First-principles data

PET-MAD, by classical dynamics run on TlBi2CuSe4 (R3m), element: Cu, temperature: 600, vacancies: 0 finished: Arrhenius activation energy of Cu diffusivity in the defect-free lattice from MD with a universal interatomic potential = 0.28 eV